Compound  Symmetry  Case  Theory  Remark  Result
alpha-NaOH  -  (001) in-plane biaxial strain of +1.5%  r2SCAN  doubtful  shortest distance from Na to its first shell of neighbours 2.278 Å
Na₂H₂SbCl  No. 6  -  PBE  -  shortest distance from Na to its first shell of neighbours 2.347 Å; longest distance from Na to its first shell of neighbours 3.221 Å
Na6S5O  P31m  +2.4% biaxial strain in the (0001) plane  PBEsol  doubtful  shortest distance from Na to its first shell of neighbours 2.314 Å; longest distance from Na to its first shell of neighbours 3.325 Å; strain normal to the (0001) plane -0.280 %
Na-Bi compound Na₃Bi₂  No. 15  -  PBEsol  -  shortest distance from Na to its first shell of neighbours 3.238 Å; longest distance from Na to its first shell of neighbours 4.017 Å
KNaPt₄Se₃S₃  No. 8  -  PBE  -  shortest distance from Na to its first shell of neighbours 3.049 Å; longest distance from Na to its first shell of neighbours 3.146 Å
NaBiF₂Br₂  No. 99  (001) in-plane biaxial strain of +2%  PBE  doubtful  shortest distance from Na to its first shell of neighbours 2.519 Å; longest distance from Na to its first shell of neighbours 2.519 Å
Na-Mn-Bi compound NaMnBi  No. 129  (110) in-plane biaxial strain of +1.5%  r2SCAN  doubtful  shortest distance from Na to its first shell of neighbours 3.304 Å; longest distance from Na to its first shell of neighbours 3.491 Å
NaLiTaNbO₆  No. 5  -  PBE  -  shortest distance from Na to its first shell of neighbours 2.324 Å; longest distance from Na to its first shell of neighbours 2.471 Å